MoCo5 (space group R-3c), neutral Mo vacancy, 36-atom cell, Mo-rich by PBEsol => defect formation energy 2.2 eV
CdSn₃Zn₂O₆ (space group Cm), neutral Oᵢ center, 24-atom supercell, referenced to the pure elements by optB86b-vdW (remark: doubtful: it includes the strain energy of another functional's geometry) => defect formation energy -0.9 eV